Simulation summary

The neutral Br vacancy in a sheet of ZnBr₂ (36-atom cell, Zn-rich) was studied in PBEsol, where its formation energy equals 2.42 eV.
A neutral O vacancy (site 3 of 3) in Gd2Si2O7 in C2/m (33-atom cell, from the pure elements) was studied in PBEsol, where its formation energy equals 6.02 eV.